Computed values

Formula & Space group & Case & Functional & Remark & N(E) within ~0.4 eV of EF [states/eV per atom] \\
\hline
trigonal WNbSSe3 & P3m1 & neutral Se monovacancy (site 1 of 3), 24-atom supercell & vdW-DF2 & doubtful & 0.255 \\
A15 PbNb3 & - & - & PBE & doubtful: the average over energy may be far from the value at the Fermi level itself, and can even change the other way & 1.043 \\